Crystal  Case  Theory  Remark  Minimum Al-Al distance across the vacant site [Å]
V_O in an W(110)/a-Al2O3/W(110) stack with 6.2 extra O atoms per nm²  in a-Al2O3, 3.8 Å from the outermost atomic plane of the electrode at interface 1, coordinated by 3 Al, 8.8×10¹³ cm⁻²  r²SCAN  one site in one model; only metastable here  3.12